Relaxed structures from a DFT study of SiH3SiH2 adsorbed on Ir(111) precovered with 1.9 hfac per nm²

They can include metastable forms and reference structures, such as a clean host or a free molecule. Learned potentials proposed many of the starting structures, and made any amorphous part.

A slab (C15F18H8Ir150O6Si2), relaxed in rev-vdW-DF2 with the first 100 atoms held:
199
Lattice="13.643 0 0 -6.8215 11.8152 0 0 0 35" pbc="T T F"
Ir 1.364 0.788 6
Ir 4.093 0.788 6
Ir 6.821 0.788 6
Ir 9.55 0.788 6
Ir 12.279 0.788 6
Ir 0 3.151 6
Ir 2.729 3.151 6
Ir 5.457 3.151 6
Ir 8.186 3.151 6
Ir 10.914 3.151 6
Ir -1.364 5.514 6
Ir 1.364 5.514 6
Ir 4.093 5.514 6
Ir 6.822 5.514 6
Ir 9.55 5.514 6
Ir -2.729 7.877 6
Ir 0 7.877 6
Ir 2.729 7.877 6
Ir 5.457 7.877 6
Ir 8.186 7.877 6
Ir -4.093 10.24 6
Ir -1.364 10.24 6
Ir 1.364 10.24 6
Ir 4.093 10.24 6
Ir 6.822 10.24 6
Ir 0 0 8.228
Ir 2.729 0 8.228
Ir 5.457 0 8.228
Ir 8.186 0 8.228
Ir 10.914 0 8.228
Ir -1.364 2.363 8.228
Ir 1.364 2.363 8.228
Ir 4.093 2.363 8.228
Ir 6.822 2.363 8.228
Ir 9.55 2.363 8.228
Ir -2.729 4.726 8.228
Ir 0 4.726 8.228
Ir 2.729 4.726 8.228
Ir 5.457 4.726 8.228
Ir 8.186 4.726 8.228
Ir -4.093 7.089 8.228
Ir -1.364 7.089 8.228
Ir 1.364 7.089 8.228
Ir 4.093 7.089 8.228
Ir 6.821 7.089 8.228
Ir -5.457 9.452 8.228
Ir -2.729 9.452 8.228
Ir 0 9.452 8.228
Ir 2.729 9.452 8.228
Ir 5.457 9.452 8.228
Ir 0 1.575 10.456
Ir 2.729 1.575 10.456
Ir 5.457 1.575 10.456
Ir 8.186 1.575 10.456
Ir 10.914 1.575 10.456
Ir -1.364 3.938 10.456
Ir 1.364 3.938 10.456
Ir 4.093 3.938 10.456
Ir 6.822 3.938 10.456
Ir 9.55 3.938 10.456
Ir -2.729 6.301 10.456
Ir 0 6.301 10.456
Ir 2.729 6.301 10.456
Ir 5.457 6.301 10.456
Ir 8.186 6.301 10.456
Ir -4.093 8.665 10.456
Ir -1.364 8.665 10.456
Ir 1.364 8.665 10.456
Ir 4.093 8.665 10.456
Ir 6.821 8.665 10.456
Ir -5.457 11.027 10.456
Ir -2.729 11.027 10.456
Ir 0 11.027 10.456
Ir 2.729 11.027 10.456
Ir 5.457 11.027 10.456
Ir 1.364 0.788 12.684
Ir 4.093 0.788 12.684
Ir 6.821 0.788 12.684
Ir 9.55 0.788 12.684
Ir 12.279 0.788 12.684
Ir 0 3.151 12.684
Ir 2.729 3.151 12.684
Ir 5.457 3.151 12.684
Ir 8.186 3.151 12.684
Ir 10.914 3.151 12.684
Ir -1.364 5.514 12.684
Ir 1.364 5.514 12.684
Ir 4.093 5.514 12.684
Ir 6.822 5.514 12.684
Ir 9.55 5.514 12.684
Ir -2.729 7.877 12.684
Ir 0 7.877 12.684
Ir 2.729 7.877 12.684
Ir 5.457 7.877 12.684
Ir 8.186 7.877 12.684
Ir -4.093 10.24 12.684
Ir -1.364 10.24 12.684
Ir 1.364 10.24 12.684
Ir 4.093 10.24 12.684
Ir 6.822 10.24 12.684
Ir 2.723 0.003 14.873
Ir 5.468 0.009 14.905
Ir 10.902 0.006 14.918
Ir 13.631 0.002 14.897
Ir 9.536 2.339 14.924
Ir 1.362 2.377 14.903
Ir 4.117 2.364 14.942
Ir 6.823 2.378 14.931
Ir 12.275 2.358 14.894
Ir 0.005 4.723 14.922
Ir 2.723 4.73 14.909
Ir 5.44 4.726 14.95
Ir 8.174 4.726 14.933
Ir 10.903 4.703 14.884
Ir -1.355 7.069 14.897
Ir 1.365 7.079 14.896
Ir 4.095 7.078 14.923
Ir 6.822 7.087 14.897
Ir 9.544 7.09 14.893
Ir -2.741 9.445 14.902
Ir 5.459 9.448 14.896
Ir 8.183 9.432 14.911
Ir 0.006 9.458 14.887
Ir 2.736 9.456 14.876
Ir 1.374 11.811 14.95
Ir -2.731 6.28 17.044
Ir -1.378 8.64 17.032
Ir 1.358 8.65 17.03
Ir 4.078 8.685 17.04
Ir -2.761 11.026 17.043
Ir 2.704 1.524 17.057
Ir 0.016 1.557 17.071
Ir -1.361 3.936 17.104
Ir 4.067 3.895 17.101
Ir 6.82 4.036 17.101
Ir 9.552 3.96 17.063
Ir -0.043 6.291 17.129
Ir 2.697 6.324 17.144
Ir 5.408 6.336 17.09
Ir 8.236 6.331 17.14
Ir -4.077 8.699 17.121
Ir -0.012 10.948 17.098
Ir -5.479 11.029 17.07
Ir 5.485 11.017 17.078
Ir 5.421 1.554 17.246
Ir 8.144 1.556 17.204
Ir 10.891 1.602 17.238
Ir 1.371 3.918 17.195
Ir 6.791 8.669 17.188
Ir 2.732 10.982 17.311
H 11.597 2.712 18.358
H 2.433 10.26 18.717
C 7.006 1.839 18.842
O 3.58 3.777 19.042
O 5.577 6.827 19.026
O 6.692 4.157 19.137
C 2.298 4.278 19.114
C 6.647 7.695 19.099
Si 10.308 0.397 19.196
C 2.428 5.829 19.224
O 0.133 6.588 19.218
C 7.943 6.833 19.209
O -3.913 8.452 19.205
O -0.273 10.697 19.182
C 5.819 1.158 19.361
C 7.303 3.111 19.669
C 1.277 6.551 19.733
C 9.122 7.486 19.734
C -0.945 11.593 19.749
F 8.704 3.322 19.752
H 7.691 5.916 19.756
H 3.347 6.069 19.78
H 5.2 1.772 20.027
H 13.385 0.186 20.066
F 1.597 2.245 20.173
F 5.203 9.225 20.233
F 9.085 0.621 20.252
C 1.609 3.591 20.309
C 6.403 8.6 20.316
F 0.327 4.003 20.474
F 7.361 9.545 20.459
Si 12.089 0.472 20.739
F 2.24 8.478 20.693
F -2.563 6.758 20.859
F -2.989 11.626 20.942
F 6.938 2.962 20.981
C 1.454 7.409 21.009
C -1.711 11.182 21.025
H 12.034 1.915 21.131
C -3.874 7.011 21.061
F -1.727 9.856 21.183
F 2.27 3.867 21.46
F 9.191 5.895 21.533
F 0.289 7.864 21.473
F 6.392 7.867 21.458
H 5.039 11.423 21.929
F 2.074 6.717 21.982
F -3.984 7.979 21.993
F -1.139 11.747 22.11
